Calculated properties

Within LAK on r²SCAN geometries, an O atom (bonded to 3 In, 1 Ga and 1 Zn; to 3 In and 1 Ga without the defect; 3.95 Å from the defect) at interstitial H (charge -1; as H on metal; nearest metals In at 1.9 Å, In at 2.0 Å, Zn at 3.3 Å, Zn at 3.3 Å and Ga at 3.3 Å) in am-InGaZnO4 (remark: such values missed their lab check; a learned potential made the glass; usually not the lowest form at this charge) is found to have an oxygen-17 quadrupolar coupling C_Q of -3.15 MHz.

Within r²SCAN with semicore states, an O atom (bonded to 3 Ga at 1.83 to 1.89 Å) in am-Ga2O3 (pristine, quenched model 2) (remark: such values missed their lab check; a learned potential made the glass) is found to have an oxygen-17 quadrupolar coupling C_Q of 5.93 MHz.

An O atom (bonded to 3 In and 1 Zn; 3.50 Å from the defect) at interstitial H (charge -1; as H on metal; nearest metals In at 1.8 Å, Zn at 2.3 Å, In at 2.8 Å, Zn at 3.0 Å and Zn at 3.1 Å) in amorphous InGaZnO_x (In/Ga/Zn molar ratio 4/2/3) was studied in HSE06 on r²SCAN geometries (remark: such values missed their lab check; a learned potential made the glass; usually not the lowest form at this charge; the sign means little, as η is near 1), where its oxygen-17 quadrupolar coupling C_Q equals -3.07 MHz.

Within r²SCAN with semicore states, an O atom (bonded to 1 Ga and 3 Zn at 1.86 to 2.14 Å) in amorphous InGaZnO_x (In/Ga/Zn molar ratio 1/3/6) (pristine, quenched model 1) (remark: such values missed their lab check; a learned potential made the glass) is found to have an oxygen-17 quadrupolar coupling C_Q of 2.55 MHz.

Within LAK on r²SCAN geometries, an O atom (bonded to 2 In, 1 Ga and 1 Zn; 3.23 Å from the defect) at interstitial H (charge -1; as a hydroxyl; nearest metals Ga at 2.3 Å, In at 2.6 Å, In at 2.7 Å, Ga at 2.7 Å and In at 2.9 Å) in amorphous InGaZnO_x (In/Ga/Zn molar ratio 2/2/1) (remark: such values missed their lab check; a learned potential made the glass; the structure isn't a minimum in HSE06; metals trap two of the electrons, and in HSE06 such forms are almost never as stable as charge +1) is found to have an oxygen-17 quadrupolar coupling C_Q of 2.15 MHz.

Within LAK on r²SCAN geometries, an O atom (bonded to 4 In; 3.47 Å from the defect) at interstitial H (charge +1; as a hydroxyl; nearest metals Zn at 2.2 Å, Zn at 2.5 Å, Zn at 2.5 Å, In at 2.7 Å and Zn at 3.1 Å) in amorphous InGaZnO_x (In/Ga/Zn molar ratio 1/1/2) (remark: such values missed their lab check; a learned potential made the glass) is found to have an oxygen-17 quadrupolar coupling C_Q of 1.85 MHz.

An O atom (of a hydroxyl; neighbours Ga at 1.83 Å (which has 4 O), Ga at 2.16 Å (4 O); H at 0.976 Å; 0.98 Å from the defect) at an O vacancy holding two H (charge +2; as one H on metal and a hydroxyl; the missing O was bonded to 3 Ga; nearest metals Ga at 2.0 Å, Ga at 2.2 Å, Ga at 2.6 Å, Ga at 3.2 Å and Ga at 3.4 Å) in amorphous In-Ga-O with In:Ga = 1:5 was studied in HSE06 on r²SCAN geometries (remark: such values missed their lab check; a learned potential made the glass; the sign means little, as η is near 1), where its oxygen-17 quadrupolar coupling C_Q equals 7.05 MHz and its EFG tensor asymmetry equals 0.78.